Simulation summary

compound  symmetry  system  functional  result
magnesia  #225  O knock-on, [0.2 -0.44 1] recoil in a 184-atom cell at 0 K, 6-fold Mg coordination, launched 26° from the vector to a bonded neighbour, initial line of flight passing 0.8 Å from the Mg atom 4.6 Å ahead  r2SCAN molecular dynamics  peak kinetic energy of any non-PKA atom (11.9 eV recoil) 3.3 eV; peak kinetic energy of any non-PKA atom (17.2 eV recoil) 4.9 eV; peak kinetic energy of any non-PKA atom (20.6 eV recoil) 5.9 eV; peak kinetic energy of any non-PKA atom (24.8 eV recoil) 7.0 eV; peak kinetic energy of any non-PKA atom (29.7 eV recoil) 8.2 eV; peak kinetic energy of any non-PKA atom (35.7 eV recoil) 9.4 eV
elemental silicon  #227  Si knock-on, coordination 4 Si, 144-atom box, 0 K, recoil angle ≈3° to [311] and 32° to a PKA-to-neighbor bond vector, impact parameter b = 1.2 Å for Si 2.0 Å ahead  r2SCAN molecular dynamics  peak kinetic energy of any non-PKA atom (20.6 eV recoil) 5.6 eV; peak kinetic energy of any non-PKA atom (22.6 eV recoil) 6.0 eV; peak kinetic energy of any non-PKA atom (24.8 eV recoil) 6.4 eV
SiGe  F-43m  recoiling Si atom, bonded to 4 Ge, 144-atom cell at 0 K, kicked about 3° off [111], 3° from pointing at a bonded neighbour, on a line that passes 0.1 Å from the Ge atom 2.4 Å ahead  r2SCAN molecular dynamics  peak kinetic energy of any non-PKA atom (17.2 eV recoil) 10.4 eV
trisilicon tetranitride  -  N knock-on, β-Si3N4 type, PKA site: off 3-fold axes, CN = 3 (Si), cell: 182 atoms, 0 K, recoil tilt from a bond (PKA→neighbor) ≈ 3°, angle to a bonded neighbor = 3°, to c = 90°, impact parameter b = 0.1 Å for Si at 1.7 Å along the recoil direction  r2SCAN molecular dynamics  peak kinetic energy of any non-PKA atom (35.7 eV recoil) 23.0 eV; peak kinetic energy of any non-PKA atom (42.8 eV recoil) 28.3 eV; peak kinetic energy of any non-PKA atom (46.9 eV recoil) 31.6 eV; peak kinetic energy of any non-PKA atom (51.4 eV recoil) 35.1 eV